First-principles data

DFT (r2SCAN) predicts that the 180° domain wall on (21-30) in wurtzite ZnO (an IDB* with a kink every 2½ cells, whose step moves those kinks, at +3% biaxial strain across the polar axis) (remark: not checked against measurements) has a wall energy of 150.1 mJ/m², a Peierls energy barrier for one-step translation of the whole domain wall of 54.4 mJ/m² and a polarization jump across the domain wall of 144.0 μC/cm².
HSE06 on r²SCAN geometries gives a Zn atom (bonded to 4 O; 2.71 Å from the defect) at interstitial H (charge -1; as a hydroxyl; nearest metals Ga at 2.3 Å, Ga at 2.4 Å, Ga at 2.7 Å, Zn at 2.7 Å and Zn at 2.7 Å) in amorphous InGaZnO4 (remark: such values missed their lab check; a learned potential made the glass; the structure isn't a minimum in HSE06; it may ionize in a larger cell; metals trap two of the electrons, and in HSE06 such forms are almost never as stable as charge +1; includes a lasting rearrangement of the glass) a C_Q(⁶⁷Zn) of 27.8 MHz.
HSE06-D3(BJ)//r²SCAN+rVV10 with a ωB97M-V cluster correction predicts that the etch step (*O)2(*S)SiF + HF(g) + H2O(g) → (*O)2SiF2 + *SH + H2O(g) (HF breaking the Si-S back bond, with H2O as the proton's relay; S in place of one of the site's O neighbours) on α-cristobalite SiO2(101) slab terminated by 4.9 single Si–OH groups per nm² of surface (1.63 nm² cell) (remark: r2SCAN+rVV10 missed its lab check on barriers) has a forward barrier from the adsorbed state of 1.15 eV, a transition state energy ETS referenced to the free reactants of -0.10 eV, a reverse barrier height measured from the adsorbed product state of 0.38 eV and an overall Ea (max. rise from any state to a later one, incl. desorption) of 1.17 eV.
r²SCAN+rVV10 predicts that the reaction 1/2 I2(g) → I(surface) on initially bare NiSi(010) surface (Pnma, shortest axis b) at an adsorbed I coverage of 3.5 nm⁻² (1.13 nm² cell) (remark: not checked against measurements; a rebuilt layer, which a real surface needn't reach; the starting surface has a lower form) has a cumulative average reaction energy up to this coverage, starting from zero of -1.73 eV and an average reaction energy from 0.9 per nm² to this coverage of -1.70 eV.
RPBE//rev-vdW-DF2 gives NCCN adsorbed on Ru(10-15) (remark: the same calculation in rev-vdW-DF2 missed its lab check) a formation energy relative to NH3(g), CH4(g) and H2(g) of 5.03 eV.
DFT (r2SCAN) gives interstitial O2 in a-InGaZnO with In:Ga:Zn = 1:2:1 (at a site beside a void where it rests at charge 0 as a triplet O2 molecule, with O bonded to no metal, and O bonded to no metal, Fermi level at the conduction band minimum, against O2 gas) (remark: a learned potential made the glass; not checked against measurements, and a related check on crystals missed; without dispersion; one site in one model; includes a lasting rearrangement of the glass) a charged-state formation energy (q = -2) of -1.02 eV.
scalar-relativistic PBE0 predicts that an isolated pair of neutral He and B atoms (lowest electronic state found, relative to the separate atoms) (remark: not checked against measurements) has an interaction energy at a separation of 0.05 Å of 2223.3 eV, an interaction energy at a separation of 0.07 Å of 1445.6 eV, an interaction energy at a separation of 0.1 Å of 892.2 eV, an interaction energy at a separation of 0.125 Å of 650.3 eV, an interaction energy at a separation of 0.15 Å of 497.1 eV and an interaction energy at a separation of 0.2 Å of 317.6 eV.
r²SCAN molecular dynamics gives the N PKA in Si3N4 (β-Si3N4 structure, on a threefold axis, bonded to 3 Si, 182-atom cell at 0 K, kicked along [-0.01 0.26 -0.26 -1], 64° from pointing at a bonded neighbour, on a line that passes 1.5 Å from the N atom 2.4 Å ahead) (remark: not checked against measurements; from the kinematics of one head-on collision with a free atom) a threshold Xe ion energy for any lasting displacement damage of 47.1 eV and a minimum electron kinetic energy to reach the recoil threshold for any residual lattice damage of 95.7 keV.
r²SCAN molecular dynamics predicts that one impact of a neutral 5 eV H atom on chlorine-terminated silicon (100) in the 2×1 reconstruction (one Cl at each end of every dimer) (incident along the normal, on a line that passes 1.91 Å from Si 1.2 Å below the top and 0.14 Å from Si 2.5 Å below the top, slab at 0 K, depths below the host's highest atom, negative above it) (remark: one trajectory, not a mean) has a potential energy gain after 0.3 fs of -0.04 eV, a potential energy gain after 2.3 fs of -0.01 eV, a potential energy gain after 4.4 fs of 0.01 eV, a potential energy gain after 6.4 fs of -0.04 eV, a potential energy gain after 8.4 fs of -0.15 eV and a potential energy gain after 10.4 fs of -0.27 eV.
DFT (r2SCAN) gives near-interface V_O in a SiO2/Si3N4 stack (5.1 Å into the amorphous SiO2 from interface 1, at a site bonded to 2 Si, Fermi level at the VBM of amorphous Si3N4, against O2 molecules) (remark: one site in one model; includes a wider rearrangement of the stack; not converged with the cell's size; not checked against measurements) a ΔHf (q = +2) of 4.76 eV.
optB88-vdW//rev-vdW-DF2 predicts that the reaction Ta(NH2)Br2* → Ta(HBr)(NH)Br* on N-terminated ε-TaN(10-11) (remark: this method puts whole depositions too far uphill) has a reaction energy with each species adsorbed separately of 1.57 eV.
harmonic transition-state theory on rev-vdW-DF2 predicts that the dissociation of adsorbed MoCl5 into adsorbed MoCl4 and Cl on O-precovered Mo(110) (6.2 O atoms per nm²) (1.12 nm² cell) (remark: this method missed its lab check on clean surfaces' barriers; the layer rearranges into a higher form than its reference, and a lower one may exist; it may split as it lands; the saddle has no imaginary mode on a rigid slab; may be too fast, as any rise to the separated fragments isn't counted) has a base-10 logarithm of the forward reaction rate constant in s⁻¹ at 200 °C of 11.9, a base-10 logarithm of the forward reaction rate constant in s⁻¹ at 300 °C of 12.0 and a base-10 logarithm of the forward reaction rate constant in s⁻¹ at 400 °C of 12.1.
HSE06 on r²SCAN+rVV10 geometries predicts that (Zn, Hf)-codoped GaN in the rocksalt structure (4.17% and 4.17% of cation sites, respectively) (stress-free, one quasi-random Ga44Zn2Hf2N48 cell) (remark: not checked against measurements) has a VBM relative to wurtzite, aligned at the anions of 0.20 eV and a conduction band minimum relative to that of the wurtzite phase, anion-aligned of -1.07 eV.
r²SCAN+rVV10 gives polar orthorhombic HfO2 with Si substituting for 6.25% of the cations (stress-free, one quasi-random Hf30Si2O64 cell) (remark: not checked against measurements) a tr(ε∞)/3 of 4.64.
DFT (r2SCAN) gives an O atom (bonded to 1 Ga and 3 Zn; 2.81 Å from the defect) at an O vacancy holding one H (charge -1; as H on metal; the missing O was bonded to 4 Zn; nearest metals Zn at 1.1 Å, Zn at 1.6 Å, Zn at 2.2 Å, Zn at 3.2 Å and Zn at 3.3 Å) in amorphous indium gallium zinc oxide with an atomic ratio of In:Ga:Zn = 1:1:4 (remark: not checked against measurements; a learned potential made the glass; metals trap two of the electrons, and in HSE06 such forms are almost never as stable as charge +1; includes a lasting rearrangement of the glass; without the cell's charged background, about 0.2 eV higher per unit of positive charge; with the core hole its sign may differ) an initial-state ΔBE(O 1s) vs. the O mean in the defect-free film of 0.20 eV and an initial-state ΔBE(O 1s) vs. the same atom without the defect of 0.14 eV.
harmonic transition-state theory on optB88-vdW//rev-vdW-DF2 predicts that SiF2I(ads) → SiF2(ads) + I(ads) on C54-TiSi2(131) (Si/Ti termination, a < b < c) (remark: the same calculation in rev-vdW-DF2 missed its lab check on barriers) has a base-10 logarithm of the forward reaction rate constant in s⁻¹ at 200 °C of 12.4, a base-10 logarithm of the forward reaction rate constant in s⁻¹ at 300 °C of 12.4, a base-10 logarithm of the forward reaction rate constant in s⁻¹ at 400 °C of 12.5 and a log10 of the reverse reaction rate per site in s⁻¹ at unit coverages and 300 °C of 8.6.